Simulation summary

crystal  space group  system  method  remark  result
Pt  Fm-3m  Mg on Pt's site at the coherent twin boundary on (111)  DFT (r2SCAN)  not checked against measurements  ΔE_seg (site adjacent to the fault plane, nearest position, negative = segregation favored) 0.025 eV; E_seg at the most stable site near the fault, negative for binding -0.044 eV
amorphous oxide of indium, gallium and zinc, metal atomic ratio 2:3:1  -  -  DFT (r2SCAN)  a learned potential made the glass  share of linked metal-oxygen polyhedra that share a corner 82 %; share of linked metal-oxygen polyhedra that share an edge 18 %; share of linked metal-oxygen polyhedra that share a face 0 %
oxygen vacancy in 5:1:3 amorphous In-Ga-Zn oxide (In:Ga:Zn cation ratio)  -  model 4 (168 atoms/cell)  DFT (r2SCAN)  a learned potential made the glass; not checked against measurements  average site energy over all O sites, referenced to the lowest-energy configuration found, q = +2, local relaxation only 1.71 eV; standard deviation of the energy over all O sites at charge +2, each only locally relaxed 0.74 eV
SiHN(CH3)2* on mixed Ru/Si-terminated RuSi(110) (CsCl structure)  -  -  rev-vdW-DF2  this method missed its lab check  formation energy w.r.t. CH4(g) + NH3(g) + SiH4(g) + H2(g) 0.06 eV
pristine Ru(0001)  -  reaction AlMe3 → AlMe2* + Me* (AlMe3 = trimethylaluminium) at a full inhibitor layer of acetic acid (bound by AcOH → C2H3O2* + ½ H2; 7.6 per nm²), less one molecule per cell,, A = 1.57 nm² per cell  rev-vdW-DF2//r²SCAN+rVV10  not checked against measurements  reaction energy from the separated reactants to the adsorbed products -1.33 eV
amorphous Al2O3 with 7.2 OH per nm²  -  reaction O-H* + WCl5 → O-WCl4* + HCl at a full inhibitor layer of acetylacetone (enol) (bound by Hacac + OH* → C5H7O2* + H2O; 3.6 per nm²), 1.11 nm² cell  optB88-vdW//r²SCAN+rVV10  not checked against measurements; a surface atom is drawn up, over an unknown barrier; one patch of a glass that a learned potential made; the slab has a lower form  reaction energy from the separated reactants to the adsorbed products -0.62 eV; reaction energy from the separated reactants to the separated products -0.39 eV
ferroelectric LiNbO3  R3c  Ga_Li  DD-RSH-CAM  -  ε(2+/1+) − E_v 5.17 eV; E_c − ε(2+/1+) 1.12 eV
polar orthorhombic ZrO2 with Ti substituting for 6.25% of the cations  -  epitaxially strained to the (111) plane of the polar phase at +2% biaxial strain, in its own lowest-energy orientation, single Zr30Ti2O64 SQS  DFT (r2SCAN)  not checked against measurements  short lattice constant of the pseudocubic cell 5.087 Å; intermediate pseudocubic lattice parameter 5.108 Å; largest of the three pseudocubic cell lengths 5.352 Å
H/Si(100)-(2×1) at 1 ML coverage (one H on each dimerized Si)  -  band of the rock of CH3 bonded to C (mixed with the C-C stretch of CH3 bonded to C; N-C stretch of CH3 bonded to N; the 3rd highest in wavenumber of 4 such; one mode per cell) at the reacting site after the step Si-H* + Hf(NEtMe)4 → Si-Hf(NEtMe)3* + HNEtMe, in-plane cell area of 1.2 nm²  DFT-PBEsol  the product may have lower forms  ν̃_harm 993 cm⁻¹
β-SiC  -  La_i, at the global minimum of its migration energy profile  hybrid DFT (HSE06)  not checked against measurements  relaxation volume in charge state +3 with the Fermi level at the valence band maximum 25.0 Å3; relaxation volume ΔV_rel of the +3 charge state, Fermi energy at the conduction band edge 23.8 Å3
unsupported (001) nanosheet comprising 6 cationic layers of orthorhombic Pca21-ZrO2  -  c as the polar axis, each termination takes up 1 H2O per cell of area 27 Å², terminations named for their as-cleaved polarity  one-shot HSE06 on r²SCAN+rVV10 orbitals and geometries  not checked against measurements  relative energy of the parent bulk polymorph, referenced to bulk monoclinic P21/c 62.4 meV per cation
silicon nitride Si-N scission by HF2⁻ with NH4⁺ (aqueous, cluster model Si(NH2)2F-NHSiH3)  -  1 M pre-complexed etchant, +3 explicit H2O, associative route  r²SCAN-D4/SMD//B3LYP-D4  this method missed its lab check; the change with temperature is unreliable; probably overstates the barrier, as another protonated group would leave first; another path, with a much lower barrier, may be taken instead; ωB97M-V's Si-N barriers are far below those from measured etch rates  log10 of the reaction rate per bond in 1/s from the Eyring equation at 80 °C with the preassociated etchant complex at 1 M 4.4